Simulation summary

At the ωB97M-V//r2SCAN+rVV10 level, the reaction [C2H3O2]* + Mo(cht)(CO)3 → [C2H3O2]Mo(cht)(CO)2* + CO (Mo(cht)(CO)3 = tricarbonyl(cycloheptatriene)molybdenum) at a full inhibitor layer of acetic acid (bound by AcOH + OH* → C2H3O2* + H2O; 3.4 per nm²) on amorphous SiO2 with 4.1 OH per nm² (1.45 nm² cell) (remark: not checked against measurements; an unconfirmed saddle; one patch of a glass that a learned potential made; the slab has a lower form) shows a ΔETS (vs. separated reactants) of 0.74 eV and a surface reaction barrier starting from the adsorbed state of 1.55 eV.